1. Mo2Sn3Pb in Fmm2: HSE06 theoretical energy band gap 0.00 eV